First-principles data

| Compound | System | Method | Remark | Result |
|---|---|---|---|---|
| I4/mmm In(101) on P3121 BaZnO2(10-10) | - | r²SCAN+rVV10 | this method failed a lab check: work of separation | work of separation 0.98 J/m² |
| YF3(010)/AlSb(110) | - | r²SCAN+rVV10 | - | work of separation 0.47 J/m²; minimum atom–atom distance between film and substrate 1.79 Å; interfacial dipole shift -1.32 eV |
| Zr2Ni/ZnS(110) stack | - | DFT-r2SCAN | - | γ_int -0.57 J/m² |
| Zn(0001) on a CaSnO3(001) (orthorhombic perovskite structure) substrate | - | r²SCAN+rVV10 | - | interfacial distance 2.30 Å |
| amorphous Al0.7Tm0.3O1.5 on monolayer WSe2 | - | r²SCAN with hybrid band edges | a learned potential made the glass; this method failed its lab check; 4f levels left out | conduction band discontinuity (Al0.7Tm0.3O1.5 relative to WSe2) 1.728 eV; valence band discontinuity (barrier for holes) 3.062 eV |
| TiW(110) [bcc (110)]/La2O2Te(103) | - | r²SCAN+rVV10 | this method failed a lab check: work of separation | work of separation 1.74 J/m² |
| a-Sc2Si2O7 on a 4H-SiC substrate | - | r²SCAN with hybrid band edges | a learned potential made the glass | valence band discontinuity (barrier for holes) 2.849 eV |
| Zr3Ir/AlGaAs2(001) stack | - | r²SCAN with HSE06 band edges | this method failed its lab check | Schottky barrier Φn 0.68 eV; Schottky barrier Φp 1.06 eV |
| hexagonal MoTe2(0001)/cubic GaN(110) | - | r²SCAN+rVV10 | - | work of separation 0.50 J/m²; minimum atom–atom distance between film and substrate 3.02 Å; interfacial dipole shift -0.62 eV |
| NiSi2 on O-terminated diamond(001) | - | r²SCAN with HSE06 band edges | this method failed its lab check | Schottky barrier Φn 3.09 eV; Schottky barrier Φp 2.21 eV |
| Hf(0001)/rhombohedral LaAlO3(0001) | - | r²SCAN+rVV10 | - | minimum atom–atom distance between film and substrate 2.15 Å; interfacial dipole shift 1.71 eV |
| Co2MnSi(111) on a Ho2O2Se(0001) substrate | - | r²SCAN+rVV10 with HSE06 band edges | this method failed a lab check: a barrier's change between two metals on one substrate; 4f levels left out | Schottky barrier Φn 1.15 eV; Schottky barrier Φp 1.82 eV |
| MgF2(110)/Zn2SnO4(001) [spinel (100)] heterojunction | - | r²SCAN+rVV10 with HSE06 band edges | - | ΔEv (MgF2 relative to Zn2SnO4) -3.27 eV; ΔEc (MgF2 relative to Zn2SnO4) 3.54 eV |
| P42/mnm RuO2(101) on P63/mmc MoSe2(0001) | - | r²SCAN+rVV10 | this method failed a lab check: work of separation | work of separation 0.37 J/m² |
| Au(111) on a C(111) (diamond structure) substrate | - | r²SCAN+rVV10 | - | interfacial distance 2.37 Å |
| V3B2(100)/Sb2Te(0001) | - | r²SCAN+rVV10 | - | work of separation 2.33 J/m²; minimum atom–atom distance between film and substrate 2.24 Å; contact potential difference (CPD) -0.75 eV |
| F-43m ZnS(110) on F-43m SiC(110) | - | r²SCAN+rVV10 | - | work of separation 1.63 J/m²; minimum atom–atom distance between film and substrate 1.87 Å; interfacial dipole shift -0.43 eV |
| Fm-3m Pt(111) on P42/mbc SeO2(100) | - | r²SCAN+rVV10 | - | minimum atom–atom distance between film and substrate 2.10 Å; interfacial dipole shift 0.59 eV |
| AlGaN2(100) [wurtzite (11-20)]/ScAl3N4(010) [wurtzite (11-20)] | - | r²SCAN+rVV10 | - | work of separation 4.70 J/m²; minimum atom–atom distance between film and substrate 1.87 Å; interfacial dipole shift 0.96 eV |
| Ag(001) on a TaC(001) (rock salt structure) substrate | - | r²SCAN+rVV10 | - | work of separation 1.68 J/m²; work of adhesion (capped at twice the metal surface energy) 1.68 J/m²; equilibrium contact angle 73 °; interfacial distance 2.46 Å |
| ZrN(100)/LaCuOS(001) | - | r²SCAN+rVV10 | this method failed a lab check: work of separation | work of separation 1.79 J/m² |
| Lu2O3(110)/cubic C(110) | - | r²SCAN+rVV10 | - | minimum atom–atom distance between film and substrate 1.45 Å |
| Cu as an interstitial at the interface of Al0.5Ga0.5As on GaAs(001) | 1.56×10¹⁴ per cm² | DFT-r2SCAN | - | segregation energy from bulk GaAs -0.23 eV; segregation energy from bulk Al0.5Ga0.5As 0.01 eV; partitioning energy (bulk Al0.5Ga0.5As minus bulk GaAs) -0.24 eV |
| tetragonal BaTiO3(100)/CaS(100) heterojunction | - | r²SCAN+rVV10 with HSE06 band edges | - | ΔEv (BaTiO3 relative to CaS) -1.70 eV; ΔEc (BaTiO3 relative to CaS) -1.82 eV |